Calculated properties

With DFT-r2SCAN, we obtain for the PrRhGe3 (1 0 1) surface (I4mm) (terminated by a half-occupied layer of Pr over Ge) a mean specific surface energy of 1.14 J/m2 and a mean tensile surface stress averaged over in-plane directions of 1.5 N/m.
With r2SCAN+rVV10, we obtain for a small electron polaron in CsOH·3H2O (P2_1/c) (remark: no self-trapped carrier was found) a self-trapping energy of 0.00 eV.